{"formula": "antifluorite Mg₂C", "case": "point defect Co(Mg), on 1 of 32 sublattice sites", "xc": "DFT-PBEsol", "cell parameter a [Å]": 5.405, "average bond length at the dopant site (4 nearest neighbors) [Å]": 2.289, "per-atom volume change ΔV/V0 [%]": -1.014}
{"formula": "MoPd2Au2", "sg": "P-3m1", "xc": "DFT-r2SCAN", "cell parameter a [Å]": 2.805, "c lattice constant [Å]": 11.81, "D_calc [g/cm^3]": 14.50, "average distance from each atom to its closest neighbor [Å]": 2.760, "separation of the closest pair of atoms [Å]": 2.731}
{"formula": "Cr₄ZrHf", "sg": "F4̄3m", "case": "point defect Sc(Hf), on 1 of 4 sublattice sites", "xc": "DFT-r2SCAN", "cell parameter a [Å]": 7.081, "average bond length at the dopant site (16 nearest neighbors) [Å]": 2.971, "per-atom volume change ΔV/V0 [%]": 0.016}
{"formula": "MoTa₂O₆", "sg": "P4₂/mnm", "xc": "DFT-r2SCAN", "cell parameter a [Å]": 4.942, "c lattice constant [Å]": 8.534, "D_calc [g/cm^3]": 8.826, "average distance from each atom to its closest neighbor [Å]": 2.010, "separation of the closest pair of atoms [Å]": 1.980}
{"formula": "Al₃Ga₅N₈", "sg": "Pm", "case": "point defect In(Ga) (site 2 of 5), 10% In doping", "xc": "DFT-HSE06", "cell parameter a [Å]": 5.137, "b [Å]": 3.175, "c lattice constant [Å]": 11.01, "average bond length at the dopant site (4 nearest neighbors) [Å]": 2.094, "per-atom volume change ΔV/V0 [%]": 2.054}
{"formula": "InCuMg₄", "sg": "C2/c", "xc": "DFT-r2SCAN", "cell parameter a [Å]": 8.003, "b [Å]": 12.46, "c lattice constant [Å]": 5.262}
{"formula": "Cu₂O₃", "sg": "Cmmm", "xc": "DFT-r2SCAN", "cell parameter a [Å]": 7.306, "b [Å]": 9.436, "c lattice constant [Å]": 2.866}
{"formula": "Fe₂Te", "sg": "P3̄m1", "xc": "rVV10", "cell parameter a [Å]": 4.027, "c lattice constant [Å]": 7.802, "D_calc [g/cm^3]": 7.253, "average distance from each atom to its closest neighbor [Å]": 2.458, "mean layer spacing [Å]": 7.802}
{"formula": "VPb₂O₂F₅", "sg": "P1̄", "case": "point defect Ag(Pb) (site 1 of 2), on 1 of 8 sublattice sites", "xc": "DFT-HSE06", "cell parameter a [Å]": 5.860, "b [Å]": 7.221, "c lattice constant [Å]": 8.124, "average bond length at the dopant site (8 nearest neighbors) [Å]": 2.532, "per-atom volume change ΔV/V0 [%]": -1.358}
{"formula": "W₂TaS₄Se₂", "case": "vanadium substituting for Ta in a sheet, on 1 of 5 sublattice sites", "xc": "DFT-PBEsol", "cell parameter a [Å]": 3.238, "b [Å]": 16.85, "thickness t measured between outermost atomic centres [Å]": 3.288, "average bond length at the dopant site (6 nearest neighbors) [Å]": 2.417, "per-atom area change ΔA/A0 [%]": -0.678}
{"formula": "monoclinic HfO2", "sg": "P21/c", "case": "As substituting for O (3-fold site), 1 in 16", "xc": "DFT-HSE06", "cell parameter a [Å]": 5.219, "b [Å]": 5.321, "c lattice constant [Å]": 5.241, "average bond length at the dopant site (3 nearest neighbors) [Å]": 2.554, "per-atom volume change ΔV/V0 [%]": 3.239}
{"formula": "Pd₅Ge", "sg": "C2/m", "xc": "DFT-r2SCAN", "cell parameter a [Å]": 5.533, "b [Å]": 7.726, "c lattice constant [Å]": 8.468}
{"formula": "CaPt2AlGe", "sg": "P4/nmm", "case": "Pb substituting for Al, 25% Pb", "xc": "DFT-r2SCAN", "cell parameter a [Å]": 4.241, "c lattice constant [Å]": 10.68, "average bond length at the dopant site (4 nearest neighbors) [Å]": 2.725, "per-atom volume change ΔV/V0 [%]": 3.377}
{"formula": "BiIn₄Te₃", "sg": "I4/mmm", "xc": "DFT-r2SCAN", "cell parameter a [Å]": 6.232, "c lattice constant [Å]": 12.47}
{"formula": "Y6Ge2SbSe3", "sg": "P-1", "case": "I substituting for Se (site 2 of 2), 1 in 12", "xc": "DFT-r2SCAN", "cell parameter a [Å]": 4.186, "b [Å]": 8.402, "c lattice constant [Å]": 9.358, "average bond length at the dopant site (6 nearest neighbors) [Å]": 3.170, "per-atom volume change ΔV/V0 [%]": 0.991}
{"formula": "ZnRb₂Po₂", "sg": "Ibam", "xc": "DFT-r2SCAN", "cell parameter a [Å]": 7.714, "b [Å]": 14.96, "c lattice constant [Å]": 7.268}
{"formula": "Mo₃WP₆As₂", "sg": "Cm", "xc": "DFT-r2SCAN", "cell parameter a [Å]": 11.36, "b [Å]": 3.188, "c lattice constant [Å]": 10.15}
{"formula": "Li₈N₂Te", "sg": "I4₁md", "case": "point defect Cl(Te), on 1 of 4 sublattice sites", "xc": "DFT-r2SCAN", "cell parameter a [Å]": 7.149, "c lattice constant [Å]": 10.31, "per-atom volume change ΔV/V0 [%]": 0.730}
{"formula": "PdMg₂O₄", "sg": "Cmmm", "case": "point defect Pt(Pd), on 1 of 4 sublattice sites", "xc": "DFT-HSE06", "cell parameter a [Å]": 5.963, "b [Å]": 8.487, "c lattice constant [Å]": 3.002, "average bond length at the dopant site (6 nearest neighbors) [Å]": 2.004, "per-atom volume change ΔV/V0 [%]": 0.553}
{"formula": "InGa₃Se₂S₂", "sg": "Cm", "xc": "rev-vdW-DF2", "cell parameter a [Å]": 6.520, "b [Å]": 3.766, "c lattice constant [Å]": 16.02, "D_calc [g/cm^3]": 4.609, "average distance from each atom to its closest neighbor [Å]": 2.465, "mean In–neighbor distance (4 nearest neighbors) [Å]": 2.543}
{"formula": "Pd5Sn", "sg": "Cmmm", "xc": "DFT-r2SCAN", "cell parameter a [Å]": 4.063, "b [Å]": 11.42, "c lattice constant [Å]": 4.042}
{"formula": "Ta2NbMo5", "sg": "I4/mmm", "xc": "DFT-r2SCAN", "cell parameter a [Å]": 4.524, "c lattice constant [Å]": 12.81}
{"formula": "Al₃NiPtRu", "sg": "P4mm", "xc": "DFT-r2SCAN", "cell parameter a [Å]": 3.031, "c lattice constant [Å]": 8.573}
{"formula": "In4NP2As", "sg": "Pm", "xc": "DFT-r2SCAN", "cell parameter a [Å]": 7.012, "b [Å]": 4.047, "c lattice constant [Å]": 7.039}
{"formula": "Ag₃Au₂", "sg": "I4/mmm", "case": "point defect Pt(Ag) (next to 4 Ag and 8 Au), on 1 of 15 sublattice sites", "xc": "DFT-r2SCAN", "cell parameter a [Å]": 2.892, "c lattice constant [Å]": 20.62, "average bond length at the dopant site (12 nearest neighbors) [Å]": 2.882, "per-atom volume change ΔV/V0 [%]": -0.512}
{"formula": "V₂Nb₄C₃", "sg": "P31m", "xc": "DFT-r2SCAN", "cell parameter a [Å]": 5.293, "c lattice constant [Å]": 4.846, "D_calc [g/cm^3]": 7.196, "average distance from each atom to its closest neighbor [Å]": 2.105, "separation of the closest pair of atoms [Å]": 2.066}
{"formula": "Al₂InP₂As", "case": "(100) film, around 8 Å in thickness, indices relative to the ordered structure's axes", "xc": "DFT-PBEsol", "cell parameter a [Å]": 4.008, "b [Å]": 17.02, "average distance from each atom to its closest neighbor [Å]": 2.399, "thickness t measured between outermost atomic centres [Å]": 6.507}
{"formula": "FeV₃Nb₂", "sg": "R3̄m", "xc": "DFT-r2SCAN", "cell parameter a [Å]": 5.024, "c lattice constant [Å]": 11.92}
{"formula": "SrPdAgSi2", "sg": "I-4m2", "case": "Ba substituting for Sr, 1 in 5", "xc": "DFT-r2SCAN", "cell parameter a [Å]": 4.410, "c lattice constant [Å]": 10.04, "average bond length at the dopant site (16 nearest neighbors) [Å]": 3.365, "per-atom volume change ΔV/V0 [%]": 1.590}
{"formula": "InGaSe2", "sg": "P-6m2", "case": "Cl substituting for Se (site 2 of 4), 1 in 24", "xc": "r2SCAN+D3(BJ)", "cell parameter a [Å]": 3.901, "c lattice constant [Å]": 32.88, "average bond length at the dopant site (3 nearest neighbors) [Å]": 2.591, "per-atom volume change ΔV/V0 [%]": 0.496}
{"formula": "Y4Cu2ZnGa", "sg": "R-3m", "case": "Pb substituting for Ga, 1 in 4", "xc": "DFT-r2SCAN", "cell parameter a [Å]": 4.997, "c lattice constant [Å]": 24.72, "average bond length at the dopant site (8 nearest neighbors) [Å]": 3.178, "per-atom volume change ΔV/V0 [%]": 1.708}
{"formula": "SnSe₅", "sg": "C2/m", "case": "point defect Pb(Sn), on 1 of 6 sublattice sites", "xc": "r2SCAN+D3(BJ)", "cell parameter a [Å]": 12.54, "b [Å]": 3.820, "c lattice constant [Å]": 6.459, "average bond length at the dopant site (6 nearest neighbors) [Å]": 2.806, "per-atom volume change ΔV/V0 [%]": 0.220}